Compound	Space group	System	Functional	Density of states within about 0.4 eV of the Fermi level [states/eV per atom]
La3Pt2Zn4	C2/m, no. 12	neutral missing Zn atom (next to 1 Pt and 2 Zn), cell size N_atoms = 27	hybrid DFT (HSE06)	0.604
Y3GaN	R-3m, no. 166	Si atom occupying a Ga lattice site, 1/7 substitution	TM	0.405